{"formula": "Li4Fe3F12", "sg": "P1", "xc": "r2SCAN+U", "average volume per atom [Å³ per atom]": 11.0}